First-principles data

PBE0-D3(BJ) gives gaseous Y(dmap)3 (dmap: 1-dimethylamino-2-propoxo) a smallest Y-O interatomic distance, central atom to ligand of 2.119 Å, a longest Y–O coordination distance at the Y center of 2.143 Å, a smallest Y-N interatomic distance, central atom to ligand of 2.513 Å, a longest Y–N coordination distance at the Y center of 2.670 Å, an IAO partial charge of the central Y atom of 1.29 e and a Bader partial charge on the Y centre of 2.21 e.
LAK + Boltzmann transport with a constant relaxation time gives cubic Laves phase Al2Lu in Fd-3m (r2SCAN structure) (remark: the same calculation in r2SCAN missed its lab check on Hall coefficients for a constant mean free path) a 295 K ordinary Hall coeff. (low field, − for electrons, + for holes) of 3.75 ×10⁻¹⁰ m³/C.
r²SCAN+rVV10 gives NH3 adsorbed on a full inhibitor layer of bis(dimethylamino)dimethylsilane (bound by SiMe2(NMe2)2 + H* → SiC4H12N* + C2H7N; 0.7 per nm²) on SiOCH, modeled as methylated amorphous SiO2 with 2.8 Si-CH3 and 1.4 OH per nm² (1.45 nm² cell) (remark: this method missed its lab check on layers' densities and losses; one patch of a glass that a learned potential made; the slab may have a lower form) an energy change on adsorption of the intact molecule (negative if bound) of -0.37 eV.
DFT (LDA) predicts that ZrO2:Ba (3.12 cat%) in the monoclinic P21/c phase with compensating V_O on 1.56% of sites (clamped to the polar phase's (001) plane at +2% biaxial strain, in its own lowest orientation, one quasi-random Zr31BaO63 cell) (remark: not checked against measurements) has a smallest pseudocubic lattice constant of 5.117 Å, a middle pseudocubic lattice parameter of 5.121 Å and a maximum pseudocubic lattice parameter of 5.337 Å.
r²SCAN+rVV10 predicts that the reaction CH3* + H* → CH4(g) (recombinative desorption) at two neighbouring top atoms (Ga-CH3 and Ga-H) on otherwise H-terminated GaN(0001) (H on three top atoms in four, 1.05 nm² cell) (remark: this method missed its lab check on barriers) has an Ea of 2.54 eV and a ΔE‡_rev (adsorbed products) of 0.50 eV.
r²SCAN on HSE06 geometries gives F on O's site next to a vacancy of N in Si2N2O in Cmc21 (charge +1, spin 1/2, about C1 symmetry, nucleus: O with 2 Si at 1.60 to 1.64 Å, 3.82 Å from the atom with the most spin) (remark: this charge is never the stable one; in a test radical the isotropic part was over 25% off the all-electron value) an isotropic part of the ¹⁷O hyperfine tensor of -53.9 MHz and an A_dip(¹⁷O) (A∥ = A_iso + 2A_dip) of -5.74 MHz.
r²SCAN+rVV10 predicts that α-PbO2-structured TiO2 with 1 Ti replaced by Sb and 1 O replaced by N in a cell of 8 formula units (lowest arrangement found, stress-free) (remark: this method missed its lab check; these methods wrongly put other TiO2 phases below rutile; the α-PbO2-type cell's phonons weren't tested) has an energy with the rutile phase taken as zero of -15.2 meV per formula unit.
optB88-vdW//rev-vdW-DF2 gives the reaction Ni(Cp)* → Ni* + (Cp)* on Al/Ni-terminated NiAl(110) precovered with 2.1 I per nm² (0.94 nm² cell) (remark: this method puts whole depositions too far uphill) a ΔE_rxn (species adsorbed separately) of 1.10 eV.
DFT-HSE06 gives the H_i-H_i associate in alpha-alumina (charge +1, spin 1/2, about C1 symmetry, nucleus: O with 4 Al at 1.88 to 2.01 Å and 1 H at 1.93 Å, 1.93 Å from the atom with the most spin) (remark: this charge is never the stable one) a principal component of A(¹⁷O) with the smallest absolute value of -25.2 MHz, a ¹⁷O principal hyperfine coupling constant (middle by magnitude) of -25.3 MHz, a principal component of A(¹⁷O) with the largest absolute value of -59.3 MHz and an A_iso^core(¹⁷O) of 8.64 MHz.
DFT-HSE06 gives an oxygen vacancy close to the interface between amorphous Al2O3 and (-201) β-Ga2O3 (3.4 Å into the amorphous Al2O3 from interface 2, at a site bonded to 3 Al) (remark: one site in one model; one charge is only metastable; a nearby site is lower; a lower state of another sort isn't counted; a lower structure may be missing; this method missed its lab check; includes rebonding) a ΔQ (+2/0) of 10.0 amu^½ Å.
ωB97M-V/SMD//B3LYP-D4 gives the second transition state in the aqueous cleavage of the Si-N bond of SiF3-N(SiH3)2 (a cluster model of silicon nitride) by H2F3⁻ (3 further explicit waters, etchant at 1 mol/L, associative path; at this point: Si-F forms and H transfer) a Si–N(leaving group) Wiberg bond index of 0.66, an intrinsic atomic orbital (IAO) charge on the Si center of 1.96 e, a q_IAO(leaving N) of -1.34 e and a Wiberg bond order of the Si–F bond being formed of 0.17.
r²SCAN+rVV10 predicts that Ga-site Zn in free-standing GaTe single layer (remark: a lower bound, as the guest's own compounds aren't counted; not checked against measurements) has a Ga-rich formation energy for charge state q = 0, with zinc supplied from its hcp metal of 0.77 eV and a Te-rich formation energy for charge state q = 0, with zinc supplied from its hcp metal of 0.06 eV.
DFT-r2SCAN predicts that an In atom (bonded to 6 O; to 5 O without the defect; 3.44 Å from the defect) at an O vacancy (charge 0; the missing O was bonded to 2 In and 1 Zn; nearest metals In at 1.7 Å, Zn at 1.8 Å, In at 1.9 Å, In at 3.3 Å and Zn at 3.3 Å) in amorphous In-Ga-Zn oxide (In:Ga:Zn = 3:1:1) (remark: not checked against measurements; a learned potential made the glass; it may ionize in a larger cell; includes a lasting rearrangement of the glass; with the core hole its sign may differ) has an initial-state ΔBE(In 1s) vs. the In mean in the defect-free film of 0.34 eV and an initial-state ΔBE(In 1s) vs. the same atom without the defect of -0.12 eV.
DFT-r2SCAN predicts that an O atom (bonded to 2 In and 2 Zn at 1.97 to 2.19 Å) in amorphous InGaZnO4 (cooled at 270 K/ps) (defect-free, quenched sample 2) (remark: such values missed their lab check; a learned potential made the glass) has a C_Q(¹⁷O) of -2.43 MHz and a quadrupole asymmetry parameter η of 0.10.
PBE0-D3(BJ)//ωB97X-D3(BJ) predicts that the product complex (PC) for the ligand exchange TaF5(g) + Al(CH3)2Cl(g) → TaClF4(g) + Al(CH3)2F(g) (singlet) (remark: not checked against measurements) has a ΔH_298 with respect to the isolated reactants of -131.4 kJ mol⁻¹.
optB88-vdW//rev-vdW-DF2 gives Mo(CO)2 on (110)-oriented tetragonal MoSi2 with a mixed Mo/Si terminating layer (remark: the same calculation in rev-vdW-DF2 missed its lab check) an energy of formation from Mo(s), CH4(g), H2O(g) and H2(g) of 2.76 eV.